DFT-HSE06 run on cubic ordered Ta₀.₂₅Nb₀.₇₅CoGe (space group P4̄3m) (remark: doubtful: it includes the strain energy of another functional's geometry) finished: energy of mixing from NbCoGe and TaCoGe in the F-43m structure = -0.390 meV/atom